Simulation summary

According to r²SCAN+rVV10, Zn3Al2Te6 [R3] has an rms atomic displacement of zinc per Cartesian direction at 0 K of 0.051 Å, an rms atomic displacement of aluminum per Cartesian direction at 0 K of 0.055 Å and an rms atomic displacement of tellurium per Cartesian direction at 0 K of 0.041 Å.